Calculations on the reaction CH3OH* → CH3* + OH* on Ir(211) precovered with 12.8 F per nm² (1.09 nm² cell) with optB88-vdW//rev-vdW-DF2 (remark: the same calculation in rev-vdW-DF2 missed its lab check on clean surfaces' barriers; the barrier may be far too high, as the path may not begin at the reactant's lowest pose) yield an activation energy (Ea) relative to the adsorbed reactant state of 1.90 eV and a TS energy shift, covered minus clean surface, gas-referenced of -0.31 eV.

With DFT (r2SCAN), we obtain for an In atom (bonded to 5 O; to 6 O without the defect; 2.50 Å from the defect) at an O vacancy (charge 0; the missing O was bonded to 2 In and 1 Ga; nearest metals Ga at 1.4 Å, In at 2.1 Å, In at 2.5 Å, Ga at 2.9 Å and Ga at 3.3 Å) in amorphous indium gallium oxide with an atomic In:Ga ratio of 1:2 (remark: not checked against measurements; a learned potential made the glass; with the core hole its sign may differ) an initial-state chemical shift of the In 1s binding energy from its mean in the defect-free film of -0.38 eV and a ΔEB(In 1s, initial state) with respect to the same site in the defect-free cell of 0.33 eV.

With ωB97M-V/SMD//B3LYP-D4, we obtain for H3O⁺-assisted hydrolysis of SiH2(OH)–GeH3 (a cluster mimicking SiGe) at the Si–Ge bond in water (3 more waters included explicitly, 1 mol dm⁻³ etchant, proceeds directly with no adduct) (remark: this method missed its lab check; probably too high, as the hydronium must stay beside the bond; ωB97M-V's barriers for Ge and SiGe are far above those from measured etch rates) a ΔE‡_elec(gas) contribution to ΔG‡ (25 °C) of 282.1 kJ/mol, a continuum solvation correction ΔΔG_solv to the free-energy barrier at 25 °C of -214.6 kJ/mol, a zero-point energy contribution to the Gibbs free energy of activation at 25 °C of 8.3 kJ/mol, a thermal enthalpy term ΔH‡_therm of the Gibbs energy of activation at 25 °C of -5.4 kJ/mol and an entropic contribution (−TΔS‡) to the Gibbs free energy of activation at 25 °C of 59.3 kJ/mol.

Calculations on an O atom (bonded to C and Ti, and to Al of the surface; one of 3 alike) of intact adsorbed Ti(OMe)4 on bare α-Al2O3 (0001) substrate (adsorbate coverage of 0.73 per nm²) with r²SCAN ΔSCF on r²SCAN+rVV10 geometries (remark: not checked against measurements) yield a core-level O 1s binding-energy shift (relative to O bonded to C and Ti in gaseous Ti(OMe)4) of 0.58 eV, an initial-state part of the O 1s shift (relative to O bonded to C and Ti in gaseous Ti(OMe)4) of 1.28 eV and a final-state (screening) part of the O 1s shift (relative to O bonded to C and Ti in gaseous Ti(OMe)4) of -0.70 eV.